DFT results

We ran DFT (r2SCAN) on CaY2Ag3 (P-3m1) and found that its calculated electronic band gap is 0.00 eV.
We ran DFT (r2SCAN) on PrGeBO5 (P31) and found that its Pr 5d orbital occupancy per atom is 1.1, its DOS-weighted average of E − E_VBM over occupied Pr 5d states is -2.68 eV, its Ge 4s orbital occupancy per atom is 0.6, its DOS-weighted average of E − E_VBM over occupied Ge 4s states is -7.16 eV, its Ge 4p orbital occupancy per atom is 1.0 and its DOS-weighted average of E − E_VBM over occupied Ge 4p states is -4.01 eV.
We ran r²SCAN+rVV10 on FrHPo (Amm2) and found that its Bader partial charge averaged over Fr sites is 0.75 e, its Bader partial charge averaged over H sites is -0.03 e and its Bader partial charge averaged over Po sites is -0.72 e.
We ran DFT (r2SCAN) on BaNiSn3 (I4mm) and found that its imaginary dielectric function ε2 (interband only) at 0.5 eV is 47, its imaginary dielectric function ε2 (interband only) at 0.75 eV is 44, its imaginary dielectric function ε2 (interband only) at 1 eV is 23, its imaginary dielectric function ε2 (interband only) at 1.25 eV is 23, its imaginary dielectric function ε2 (interband only) at 1.5 eV is 27 and its imaginary dielectric function ε2 (interband only) at 2 eV is 22.